Calculated properties

With DFT-r2SCAN, we obtain for the (001) tetragonal SrIrPdGaSn surface (P4/nmm, tetragonal) (top layer a half layer of Sr, then Ir and, on the other side, top layer a half layer of Sr, then Sn) a mean surface energy of 1.16 J/m² and a mean tensile surface stress averaged over directions of 0.3 N/m.